First-principles data

Crystal & Symmetry & Functional & Result \\
\hline
LaIn$_2$BiS$_4$ & P2/m, #10 & r2SCAN & calculated density 5.265 g cm⁻³; nearest-neighbor distance averaged over all atoms 2.949 Å; length of lattice vector a 7.227 Å; b-axis lattice constant 4.182 Å; lattice parameter c 7.755 Å; interaxial angle β in the conventional cell 108.3 deg \\
SrNiSeO6 & P312 & r2SCAN+rVV10 & formation energy from the elements -1.51 eV per atom \\